Cu2VO5 in C2/c
functional: r²SCAN
remark: the magnetic order is undecided
largest atomic moment: 0.87 μB
magnetisation: 0.25 T
size of the spin polarisation at Fermi level: 95 %
lead of parallel spins over the best other order: 1 meV per magnetic atom

Fe5B12N12Se5 in P-1
functional: r²SCAN
largest atomic moment: 2.95 μB
magnetisation: 0.00 T
lead of parallel spins over the best other order: -219 meV per magnetic atom

Ti5Mn4 in R-3
functional: r²SCAN
largest atomic moment: 2.60 μB
magnetisation: 0.25 T
size of the spin polarisation at Fermi level: 63 %

Mn4Rh5C in P42/m
functional: r²SCAN
largest atomic moment: 4.05 μB
magnetisation: 0.17 T
size of the spin polarisation at Fermi level: 3 %
lead of parallel spins over the best other order: -14 meV per magnetic atom

CuCoCr2Te6 in P-62m
functional: r²SCAN+rVV10
largest atomic moment: 3.13 μB
magnetisation: 0.00 T
size of the spin polarisation at Fermi level: 0.00 %
lead of parallel spins over the best other order: -18 meV per magnetic atom

Gd2NF3 in Ibam
functional: r²SCAN
largest atomic moment: 6.83 μB
magnetisation: 0.00 T
lead of parallel spins over the best other order: -3 meV per magnetic atom

TiCr2Ir3 in Pmma
functional: r²SCAN
largest atomic moment: 2.79 μB
magnetisation: 0.00 T
size of the spin polarisation at Fermi level: 0.00 %
lead of parallel spins over the best other order: -128 meV per magnetic atom

Sc2RhO5 in P-3c1
functional: r²SCAN
remark: the magnetic order is undecided
largest atomic moment: 0.56 μB
magnetisation: 0.13 T
size of the spin polarisation at Fermi level: 100 %
lead of parallel spins over the best other order: 0.0 meV per magnetic atom